Simulation summary

Formula & Space group & Case & Theory & Remark & Result \\
\hline
TiV$_2$NbO$_8$ & Cmmm, No. 65 & biaxially strained by +2.4% in the (100) plane & MACE-MPA-0 (machine-learned potential) & - & strain energy per atom 15.67 meV atom⁻¹; average in-plane stress (tensile positive) 9.057 GPa \\
LaNbO$_4$ & I4$_1$/a, No. 88 & biaxially strained by -1.5% in the (001) plane & DFT (PBEsol) & - & strain energy per atom 5.199 meV atom⁻¹; average in-plane stress (tensile positive) -3.964 GPa \\
MgZnPI & P3m1, No. 156 & biaxially strained by +1.6% in the (0001) plane & AM05 & - & strain energy per atom 4.557 meV atom⁻¹; average in-plane stress (tensile positive) 1.466 GPa \\
Ga2AsBi & P3m1 & -1% uniaxial strain along [1-100] & SevenNet-0 (machine-learned potential) & - & strain energy per atom 0.313 meV atom⁻¹; uniaxial stress σ (positive in tension) -0.357 GPa \\
InGaSe$_2$ & - & two-dimensional structure, uniaxial Δa/a$_0$ = +2%, with a the shortest lattice vector & DFT (PBEsol) & - & strain energy per atom 2.066 meV atom⁻¹; uniaxial membrane stress (negative in compression) 1.081 N/m \\
LiBr & - & two-dimensional structure, +1.6% in-plane biaxial strain & PET-OMat-S (machine-learned potential) & - & strain energy per atom 1.868 meV atom⁻¹; avg. in-plane σ$_{2D}$ (tension > 0) 0.452 N/m \\
CdHgSe$_2$ & P3m1, No. 156 & biaxially strained by -3% in the (11$\bar{2}$0) plane & DFT (PBEsol) & - & strain energy per atom 10.04 meV atom⁻¹; average in-plane stress (tensile positive) -1.711 GPa \\
ScLaBiFeO$_6$ & R3, No. 146 & ε_[0001] = +1.5%, uniaxial & SevenNet-l3i5 (machine-learned potential) & not the ground state & strain energy per atom 0.908 meV atom⁻¹; uniaxial stress σ (positive in tension) 1.451 GPa \\
B31 NiSi & - & biaxially strained by +1.6% in the (001) plane & PET-OMat-S (machine-learned potential) & - & strain energy per atom 4.411 meV atom⁻¹; average in-plane stress (tensile positive) 3.576 GPa \\
wurtzite CdS & P6$_3$mc, No. 186 & +2% biaxial strain in (0001), no Poisson relaxation & DFT (PBEsol) & - & strain energy per atom 7.322 meV atom⁻¹; average in-plane stress (tensile positive) 2.569 GPa \\
cubic perovskite BaMoO$_3$ & - & biaxially strained by +2% in the (110) plane & vdW-DF-C09 & - & strain energy per atom 10.75 meV atom⁻¹; average in-plane stress (tensile positive) 6.463 GPa \\
rock-salt LaAs & - & ε_[110] = +0.5%, uniaxial & optB88-vdW & - & strain energy per atom 0.213 meV atom⁻¹; uniaxial stress σ (positive in tension) 0.458 GPa \\
cubic BaZrO$_3$ & Pm$\bar{3}$m, No. 221 & biaxially strained by +2% in the (111) plane & DFT (PBEsol) & - & strain energy per atom 10.91 meV atom⁻¹; average in-plane stress (tensile positive) 5.851 GPa \\
antiperovskite Ca$_3$SnO & - & biaxially strained by -0.75% in the (001) plane & DFT (PBEsol) & - & strain energy per atom 0.899 meV atom⁻¹; average in-plane stress (tensile positive) -0.981 GPa \\
MgZn$_3$O$_4$ & Cm, No. 8 & ε_[001] = +2%, uniaxial & rigid-ion Morse (force field) & - & strain energy per atom 1.410 meV atom⁻¹; uniaxial stress σ (positive in tension) 1.955 GPa \\
ScInAlGaN$_4$ & Imma, No. 74 & biaxially strained by -0.8% in the (010) plane & DFT (PBEsol) & - & strain energy per atom 2.111 meV atom⁻¹; average in-plane stress (tensile positive) -3.894 GPa \\